When the carbon–vacancy pair (C_Si–V_Si) in diamond cubic silicon (charge -1, spin 1/2, about Cs symmetry, nucleus: Si with 4 Si at 2.35 to 2.36 Å, 3.81 Å from the atom with the most spin, mean of 2 alike) is calculated with HSE06 hybrid DFT (remark: the isotropic part lacks core polarization), the ²⁹Si isotropic hf coupling (Axx + Ayy + Azz)/3 is -31.9 MHz and the silicon-29 dipolar hyperfine coupling constant (A∥ − A_iso)/2 is -4.72 MHz.

We ran r2SCAN meta-GGA on wurtzite GaN ((0001) film at 0% biaxial strain, single domain) (remark: not checked against measurements) and found that its e33 piezoelectric coefficient is 0.73 C/m², its e31 piezoelectric coefficient is -0.41 C/m², its e15 piezoelectric coefficient is -0.28 C/m² and its substrate-clamped piezoelectric coefficient (e31,f) is -0.58 C/m².

We ran harmonic transition-state theory on optB88-vdW//rev-vdW-DF2 on the bond scission of adsorbed CH2CO that gives CH2C* and O* on iridium (211) (remark: the same calculation in rev-vdW-DF2 missed its lab check on barriers) and found that its log10(kf/s⁻¹) at 200 °C is 4.8, its log10(kf/s⁻¹) at 300 °C is 5.9, its log10(kf/s⁻¹) at 400 °C is 6.7, its log₁₀(k_−1/s⁻¹), reverse step, per site with θ = 1 for each reacting adsorbate, T = 300 °C is 3.0 and its log10 of the reaction probability per incident gas molecule at 300 °C is 0.0.

We ran transition-state theory on HSE06-D3(BJ)//r²SCAN+rVV10 on Si2Cl6 adsorbed on methylated amorphous SiO2 with 2.8 Si-CH3/nm² and 1.4 OH/nm² (model of SiOCH) (1.45 nm² supercell, gas pressure 10 Pa) (remark: not checked against measurements; one patch of a glass that a learned potential made; the slab may have a lower form) and found that its log10(equilibrium coverage) of the molecularly adsorbed species at 250 °C, as a fraction of sites and with reactions neglected is -6.9.

When adsorbed CH3C(O)2CHC(CH2)O on Mo(111) is calculated with RPBE//rev-vdW-DF2 (remark: the same calculation in rev-vdW-DF2 missed its lab check), the E_f [CH4(g)/H2O(g)/H2(g) reference] is 4.68 eV.

When vacancy-compensated Zn-doped ZrO2 (monoclinic, P21/c) with 9.38% Zn on cation sites and 4.69% vacancies on O sites (zero pressure, one Zr29Zn3O61 SQS) is calculated with r2SCAN meta-GGA (remark: not checked against measurements), the total energy difference with respect to the polar Pca2_1 polymorph is -45.1 meV per formula unit.

We ran RPBE//rev-vdW-DF2 on the bond scission of adsorbed HCOO that gives HCO* and O* on ruthenium (10-15) (remark: not checked against measurements) and found that its reaction energy for separately adsorbed reactants and products is 0.26 eV.

When [SnCl3(OH)2(H2O)]⁻ in aqueous solution (geometry: octahedral, multiplicity: 1) is calculated with B3LYP-D4/C-PCM with no outer waters, the maximum harmonic vibrational wavenumber is 3798 cm-1.